Crystal  Space group  System  lab value  Method  Remark  Result
CdZn3S4  P3m1  -  -  LDA  -  volume per atom 20.0 Å³/atom
TiCuNiAl  P4mm  -  -  PET-OMat-S (machine-learned potential)  -  minimum optical phonon frequency ω_min at the Γ point (imaginary modes negative) 144.8 cm⁻¹
In3GaTe4  -  sheet, +1.5% biaxial strain in its plane  -  PET-OMAD-S+D3(BJ) (machine-learned potential)  -  ΔE vs. the undeformed cell 3.018 meV per atom; mean normal membrane stress (tension positive) 0.822 N/m
YNiPb3  Cmmm  -  -  PBE  -  N(E) within ~0.2 eV of E_F 0.426 states/eV per atom
Co  Fd-3m  -  Co (P63/mmc): bulk modulus 191.4 GPa (300 K)  PBEsol  doubtful  bulk modulus 219 GPa
Mg2AgBiO4  Pmc2_1  -  -  MACE-MPA-0 (machine-learned potential)  without LO-TO splitting  highest-frequency Γ mode without LO–TO splitting 562 cm⁻¹
MnSb  P6_3/mmc  at 7.5 GPa  MnSb (hexagonal, P63/mmc) at ambient pressure: density 6.9 g/cm³ (298 K)  LDA  -  unit cell dimension a 3.831 angstrom; c 5.195 angstrom; crystallographic density D_x 8.885 g cm⁻³; mean distance to the closest neighbouring atom 2.565 angstrom; mean distance between the manganese site and the 8 closest atoms 2.573 angstrom
MgTlH3  Pm-3m  -  -  LDA  -  m_h* (harmonic average over directions) 0.384 mₑ